compound; system; functional; remark; O 1s BE shift (initial state only) vs. mean O BE of the defect-free film [eV]; O 1s binding energy shift in the initial-state approximation, relative to the same atom without the defect [eV]
amorphous Ga-Zn mixed oxide with a molar Ga-to-Zn ratio of 1:2; "O atom (bonded to 2 Ga and 1 Zn; 2.95 Å from the defect) at an O vacancy with one H 4.0 Å away (charge -1; as H on metal; the missing O was bonded to 1 Ga and 2 Zn; the metals nearest to the vacant site are Zn at 1.4 Å, Zn at 1.7 Å, Ga at 2.1 Å, Ga at 3.1 Å and Zn at 3.2 Å)"; r2SCAN; "not checked against measurements; a learned potential made the glass; metals trap two of the electrons, and in HSE06 such forms are almost never as stable as charge +1; without the cell's charged background, about 0.2 eV higher per unit of positive charge; with the core hole its sign may differ"; -0.21; -0.07
amorphous In-Zn mixed oxide with a molar In-to-Zn ratio of 2:1; "O atom (bonded to 4 Zn; 3.08 Å from the defect) at interstitial H (charge -1; as a hydroxyl; nearest metals Zn at 2.4 Å, Zn at 2.7 Å, Zn at 2.7 Å, In at 2.8 Å and In at 2.9 Å)"; r2SCAN; "not checked against measurements; a learned potential made the glass; it may ionize in a larger cell; metals trap two of the electrons, and in HSE06 such forms are almost never as stable as charge +1; includes a lasting rearrangement of the glass; without the cell's charged background, about 0.2 eV higher per unit of positive charge; with the core hole its sign may differ"; 0.04; 0.08
InGaZnO4 in the amorphous state; "O atom (bonded to 1 In, 2 Ga and 1 Zn; 2.99 Å from the defect) at an O vacancy holding one H (charge -1; as H on metal; the missing O was bonded to 1 In, 1 Ga and 1 Zn; nearest metals Ga at 1.7 Å, Zn at 1.7 Å, In at 2.4 Å, Ga at 2.6 Å and In at 2.9 Å)"; r2SCAN; "not checked against measurements; a learned potential made the glass; it may ionize in a larger cell; metals trap two of the electrons, and in HSE06 such forms are almost never as stable as charge +1; without the cell's charged background, about 0.2 eV higher per unit of positive charge; with the core hole its sign may differ"; -0.31; -0.10
amorphous phase of In-Ga-Zn-O with 1:3:6 cation stoichiometry; "O atom (neighbours Zn at 1.88 Å (which has 4 O), Zn at 1.89 Å (4 O), Zn at 1.92 Å (3 O), Zn at 2.37 Å (4 O); 2.66 Å from the defect) at interstitial H (charge -1; as H on metal; nearest metals Zn at 1.7 Å, Zn at 1.7 Å, Zn at 3.1 Å, Zn at 3.1 Å and Zn at 3.3 Å)"; r2SCAN; "not checked against measurements; a learned potential made the glass; usually not the lowest form at this charge; without the cell's charged background, about 0.2 eV higher per unit of positive charge; with the core hole its sign may differ"; -0.84; -0.62
amorphous phase of In-Ga-Zn-O with 1:4:1 cation stoichiometry; "O atom (bonded to 2 Ga and 1 Zn; 3.78 Å from the defect) at interstitial H (charge -1; as H on metal; nearest metals In at 1.9 Å, In at 2.1 Å, Ga at 2.8 Å, In at 3.0 Å and Ga at 3.0 Å)"; r2SCAN; "not checked against measurements; a learned potential made the glass; usually not the lowest form at this charge; without the cell's charged background, about 0.2 eV higher per unit of positive charge; with the core hole its sign may differ"; -0.32; 0.22
amorphous In-Ga oxide (In:Ga = 1:1); "O atom (neighbours Ga at 1.85 Å (which has 4 O), In at 2.15 Å (5 O), In at 2.22 Å (6 O), In at 2.23 Å (5 O); 1.47 Å from the defect) at an O vacancy (charge +2; the missing O was bonded to 3 In and 1 Ga; nearest metals In at 2.0 Å, In at 2.1 Å, Ga at 2.3 Å, In at 2.5 Å and Ga at 3.3 Å)"; r2SCAN; "not checked against measurements; a learned potential made the glass; without the cell's charged background, about 0.2 eV higher per unit of positive charge; with the core hole its sign may differ"; 0.63; 0.75
amorphous phase of In-Ga-Zn-O with 2:1:3 cation stoichiometry; "O atom (bonded to 4 Zn; 3.06 Å from the defect) at an O vacancy (charge 0; the missing O was bonded to 2 In and 2 Zn; nearest metals Zn at 1.4 Å, In at 1.8 Å, Zn at 1.9 Å, In at 2.5 Å and In at 3.5 Å)"; r2SCAN; "not checked against measurements; a learned potential made the glass; with the core hole its sign may differ"; 0.05; -0.01
amorphous Ga-Zn mixed oxide with a molar Ga-to-Zn ratio of 5:1; "O atom (bonded to 3 Ga; to 4 Ga without the defect; 2.30 Å from the defect) at an O vacancy holding one H (charge -1; as H on metal; the missing O was bonded to 2 Ga and 2 Zn; nearest metals Zn at 1.6 Å, Ga at 1.8 Å, Ga at 2.1 Å, Zn at 2.2 Å and Ga at 3.2 Å)"; r2SCAN; "not checked against measurements; a learned potential made the glass; metals trap two of the electrons; without the cell's charged background, about 0.2 eV higher per unit of positive charge; with the core hole its sign may differ"; -0.57; -0.39
amorphous In-Zn mixed oxide with a molar In-to-Zn ratio of 1:5; "O atom (bonded to 2 In and 2 Zn; 3.29 Å from the defect) at an O vacancy holding one H (charge +1; as H on metal; the missing O was bonded to 2 In and 2 Zn; nearest metals Zn at 1.9 Å, In at 2.2 Å, In at 2.4 Å, Zn at 2.7 Å and Zn at 3.6 Å)"; r2SCAN; "not checked against measurements; a learned potential made the glass; without the cell's charged background, about 0.2 eV higher per unit of positive charge; with the core hole its sign may differ"; 0.29; 0.13
amorphous In-Ga mixed oxide with a molar In-to-Ga ratio of 1:5; "O atom (bonded to 1 In and 2 Ga; 2.87 Å from the defect) at interstitial H (charge +1; as a hydroxyl; nearest metals Ga at 2.5 Å, In at 2.6 Å, Ga at 2.6 Å, In at 2.6 Å and Ga at 2.7 Å)"; r2SCAN; "not checked against measurements; a learned potential made the glass; without the cell's charged background, about 0.2 eV higher per unit of positive charge; with the core hole its sign may differ"; 0.36; 0.20
amorphous Ga-Zn mixed oxide with a molar Ga-to-Zn ratio of 2:1; "O atom (bonded to 3 Ga; 2.79 Å from the defect) (the lower in shift of 2 such) at an O vacancy with two H 3.4 and 5.8 Å away (charge +2; as one H on metal and a hydroxyl; the missing O was bonded to 2 Ga and 1 Zn; the metals nearest to the vacant site are Ga at 1.7 Å, Ga at 2.0 Å, Zn at 2.2 Å, Ga at 3.3 Å and Zn at 3.4 Å)"; r2SCAN; "not checked against measurements; a learned potential made the glass; includes a lasting rearrangement of the glass; without the cell's charged background, about 0.2 eV higher per unit of positive charge; with the core hole its sign may differ"; 0.09; -0.28
amorphous Ga-Zn mixed oxide with a molar Ga-to-Zn ratio of 1:1; "O atom (bonded to 1 Ga and 3 Zn; 3.90 Å from the defect) at interstitial H (charge -1; as a hydroxyl; nearest metals Ga at 2.5 Å, Zn at 2.6 Å, Zn at 2.7 Å, Ga at 2.7 Å and Ga at 3.6 Å)"; r2SCAN; "not checked against measurements; a learned potential made the glass; metals trap two of the electrons; includes a lasting rearrangement of the glass; without the cell's charged background, about 0.2 eV higher per unit of positive charge; with the core hole its sign may differ"; 0.01; 0.60
amorphous In-Ga mixed oxide with a molar In-to-Ga ratio of 3:1; "O atom (bonded to 3 In; 2.40 Å from the defect) at interstitial H (charge -1; as a hydroxyl; nearest metals In at 2.5 Å, Ga at 2.7 Å, In at 2.8 Å, In at 2.8 Å and In at 3.1 Å)"; r2SCAN; "not checked against measurements; a learned potential made the glass; metals trap two of the electrons, and in HSE06 such forms are almost never as stable as charge +1; without the cell's charged background, about 0.2 eV higher per unit of positive charge; with the core hole its sign may differ"; -0.24; 0.13
amorphous phase of In-Ga-Zn-O with 3:2:1 cation stoichiometry; "O atom (neighbours Ga at 1.84 Å (which has 4 O), In at 2.11 Å (6 O), In at 2.14 Å (5 O); 2.73 Å from the defect) at an O vacancy (charge 0; the missing O was bonded to 1 In and 2 Ga; nearest metals In at 1.7 Å, Ga at 1.8 Å, Ga at 2.6 Å, Ga at 3.1 Å and In at 3.8 Å)"; r2SCAN; "not checked against measurements; a learned potential made the glass; with the core hole its sign may differ"; 0.11; 0.55